Calculated properties

When SnAuCa2 (space group P4/mmm, tetragonal) is calculated with HSE06 (remark: doubtful: it includes the strain energy of another functional's geometry), the ΔHf is -0.69 eV/atom.
We ran PET-OMAD-S (machine-learned potential) on BaB2SnO6 (space group R-3, rhombohedral) and found that its volume per atom is 12.9 Å3/atom.
When ordered Ge0.25Sn0.625Si0.125 (space group Cmm2, orthorhombic) (+1.5% biaxial strain parallel to (001)) is calculated with GFN1-xTB (tight binding) (remark: doubtful: it relaxed to a cell whose proportions differ from the given one's by over 8%), the lowest optical-branch frequency at the BZ center (negative for an imaginary mode) is 15.72 1/cm.
When Ga4NP2As (space group Cm, monoclinic) (+1.2% biaxial strain parallel to (001)) is calculated with PBEsol, the volume per atom is 18.4 Å3/atom.
We ran PBEsol on Ba6ZrSe5S3 (space group Fmm2) and found that its volume per atom is 34.2 Å3/atom.
When ZrSc2Ba3S7O2 (space group C2/m, monoclinic) is calculated with HSE06 (remark: doubtful: the cell and its end members may not have kept one structure), the excess enthalpy over a mechanical mixture of P-3m1 Ba3Sc2ZrO9 and P-3m1 Ba3Sc2ZrS9 is -78.79 meV atom⁻¹.
When AlAuLa (space group Imm2, orthorhombic) is calculated with r2SCAN, the electron-phonon coupling strength λ is 0.311 and the mean free path of electrons at 300 K is 6.294 nm.
We ran EAM (force field) on TiNiCuAl (space group F-43m) (at 4 GPa) (remark: without LO-TO splitting) and found that its highest phonon wavenumber at q = 0 (without LO–TO splitting) is 272 1/cm.
When rock-salt CdS (space group Fm-3m) is calculated with HSE06, the calculated E_gap is 0.96 eV. In experiments on CdS (P63mc), the band gap is 2.4 eV (295 K).
We ran r2SCAN on SrMgAuSi2 (space group I-4m2) and found that its electrical resistivity at 300 K is 13.5 micro-ohm cm.
We ran vdW-DF3-opt2 on InGa4P5 (space group R3m) (remark: doubtful: it includes the strain energy of another functional's geometry) and found that its ΔHf is -0.33 eV/atom.
We ran HISS+SOC on W2Mo2S7Se (space group P3m1) and found that its calculated lowest direct bandgap is 1.387 eV.
We ran PBEsol on Al2GaLu2N5 (space group I-4m2, tetragonal) (remark: without LO-TO splitting) and found that its highest phonon wavenumber at q = 0 (without LO–TO splitting) is 702 1/cm.
We ran PET-OMat-S (machine-learned potential) on ordered Mg1.5Zn0.5Si (space group Pn-3m, cubic) and found that its shear modulus (VRH average) is 38.18 GPa, its aggregate Young's modulus Y (VRH) is 93.90 GPa, its highest zone-center phonon frequency of the computed cell is 332.1 1/cm, its excess enthalpy over a mechanical mixture of Fm-3m Mg2Si and Fm-3m Zn2Si is 11.61 meV atom⁻¹, its νH is 0.230 and its isotropic aggregate VP is 6.424 km s⁻¹.
We ran PBEsol on MgLaZnIn2 (space group I-4m2) and found that its bulk modulus is 59 GPa.
When NiAuSb2 (space group P-3m1, trigonal) is calculated with vdW-DF-C09, the electronic density of states near the Fermi level (within about 0.2 eV) is 0.429 states/eV per atom and the ⟨vF⟩ is 6.832 10⁵ m/s.